Calculated properties

a-SiOₓ with x = 1.75 and one extra Ni atom, mean over cells' lowest sites; PBEsol on r²SCAN geometries (remark: not checked against measurements; the glass is a bond-switching model; inside a band); transition level above valence band (+2/+1): -0.42 eV